Simulation summary

compound & space group & case & theory & remark & result & observed \\
\hline
F6 Rb3 Sb1 & R3 & +2% biaxial strain in the (0001) plane & SevenNet-l3i5 (machine-learned potential) & - & average volume per atom 22.4 Å^3/atom & - \\
Be3 Mg4 S6 Se1 & R3m & - & PET-OMat-S (machine-learned potential) & without LO-TO splitting & maximum zone-center phonon frequency (no LO-TO splitting) 600 1/cm & - \\
C2 Ga1 Ta3 & P6_3/mmc & - & RPA@r2SCAN & - & formation energy from the elements -0.67 eV/atom & - \\
PbSb2O6 (lead metaantimonate) & P-31m & - & PBEsol & - & unit-cell edge length a 5.334 Å; lattice parameter c 5.366 Å; density ρ 6.866 g/cm³; average distance from each atom to its closest neighbor 2.070 Å & a = 5.3, c = 5.37 Å (PbSb2O6 type) \\
As4 Be1 Ge1 Si1 Zn1 & C2 & I-4 order & SevenNet-0+D3(BJ) (machine-learned potential) & - & average volume per atom 20.4 Å^3/atom & - \\
Fe2 Hf3 Se4 Ti3 Zr6 & P31m & at 6 GPa & PBEsol & - & D(E) averaged from about 0.4 eV below to about 0.4 eV above EF 0.776 states/eV per atom & - \\
LuGaCl6 & C2 & - & rev-vdW-DF2 & - & median of the energy distribution of optical transitions 8.535 eV & - \\
Cu1 Pd1 Sn6 & R-3 & - & PBEsol & - & formation energy from the elements -0.10 eV/atom & - \\
Fe1 Mn1 Mo1 Zn1 & F-43m & -3% biaxial strain in the (001) plane & PBEsol & - & orbital part of the moment on the most strongly magnetic element 0.020 Bohr magnetons; strain energy 16.82 meV atom⁻¹; mean biaxial stress (tension positive) -6.872 GPa & - \\
ordered Ge0.5Si0.5O2 & Fdd2 & +3% uniaxial strain along [001], other dimensions held & r2SCAN & - & conduction-band effective mass 0.49 m0 & - \\
D019 WCo3 & - & -0.8% biaxial strain in the (10-10) plane & r2SCAN & doubtful & strain energy 2.249 meV atom⁻¹; mean biaxial stress (tension positive) -3.742 GPa & - \\
CoAg2CuIn2 & P3m1 & - & MS-PBEl & - & magnetic moment 0.31 Bohr magnetons per atom & - \\